| Compound | Space group | Functional | Result |
|---|---|---|---|
| K3LuP2 | Ibam | HSE06 hybrid DFT | computed band gap 1.78 eV |
| C5H11IN2OS | P-1, no. 2 | r2SCAN with spin–orbit coupling | r²SCAN bandgap including SOC 3.71 eV |
| SSeSi2Zr2 | P4mm, no. 99 | r2SCAN meta-GGA | minimum Si–Si interatomic distance 2.53 Å; Zr–S nearest-neighbor distance 2.68 Å; Zr–Se nearest-neighbor distance 2.74 Å |
| Li6Tl3In | P21/m | r2SCAN meta-GGA | mean Bader charge on lithium atoms 0.85 e; mean Bader charge on thallium atoms -1.25 e; mean Bader charge on indium atoms -1.37 e |
| TlCaScBr6 | P-31c | r2SCAN+rVV10 shifted to the HSE06 gap | optical absorption edge at 1 μm⁻¹ (direct transitions only) 4.04 eV; computed excess of the optical onset over the energy gap 0.30 eV; optical absorption edge at 10 μm⁻¹ (direct transitions only) 4.24 eV; direct optical absorption coefficient α at λ = 589 nm 0.00 per μm; theoretical maximum power conversion efficiency of a 0.5 μm thick solar cell from direct absorption 0.0 % |
| PdSnSr | P-62m, no. 189 | r2SCAN meta-GGA | interband part of Im ε(ω) at a photon energy of 3 eV 9.8; interband part of Im ε(ω) at a photon energy of 5 eV 6.3 |
| PuS2Tl | R-3m, no. 166 | r2SCAN+rVV10 | energy above the ground-state hull 0.0 meV per atom; cohesive energy of the solid 4.57 eV atom⁻¹; D_calc 7.90 g/cm³; formation energy with SOC -1.463 eV atom⁻¹ |
| Cs4K2CuSi2O8 | P42/mnm | r2SCAN+U | E_form -2.23 eV atom⁻¹ |
| AuGaMgPd | F-43m, no. 216 | r2SCAN meta-GGA | g(E_F) 0.29 per eV per atom |
| Li2ZnGe | P63/mmc | r2SCAN meta-GGA | reflectivity at 450 nm 48 %; reflectivity at 550 nm 43 %; reflectivity at 633 nm 39 %; reflectivity at 650 nm 38 % |
| GeMnTi | P-62m, no. 189 | r2SCAN meta-GGA | titanium electric field gradient (V_zz) -1.38 ×10²¹ V/m²; titanium electric field gradient (EFG) asymmetry parameter 0.96; Ti quadrupolar coupling constant C_Q (absolute value) 8.25 MHz; highest-frequency Ti NQR line 1.59 MHz; manganese electric field gradient (V_zz) 1.22 ×10²¹ V/m²; manganese electric field gradient (EFG) asymmetry parameter 0.33 |
| CGaV3 | Cmcm, no. 63 | r2SCAN meta-GGA | gallium electric field gradient (V_zz) 6.49 ×10²¹ V/m²; gallium electric field gradient (EFG) asymmetry parameter 0.67; Ga quadrupolar coupling constant C_Q (absolute value) 26.8 MHz; highest-frequency Ga NQR line 14.4 MHz; carbon electric field gradient (V_zz) 0.17 ×10²¹ V/m²; carbon electric field gradient (EFG) asymmetry parameter 0.83 |
| Ca6N2Sn3Sr | Cmmm, no. 65 | r2SCAN meta-GGA | reflectivity at 450 nm 39 %; reflectivity at 550 nm 40 %; reflectivity at 633 nm 37 %; reflectivity at 650 nm 36 % |
| NPdTiZr2 | P4/mmm, no. 123 | r2SCAN meta-GGA | wavelength of the reflectance dip 530 nm; reflectance at the dip minimum 47 % |
| CuLaYZn | F-43m, no. 216 | r2SCAN meta-GGA | number of 3d electrons per copper atom in filled states 9.7; centroid of the occupied Cu 3d PDOS (E_F = 0) -2.97 eV; number of 3d electrons per zinc atom in filled states 9.9; centroid of the occupied Zn 3d PDOS (E_F = 0) -7.29 eV |
| natrochalcite-type H3Mo2NaNi2O10 | - | r2SCAN+U | average electron effective mass 5.80 m_e |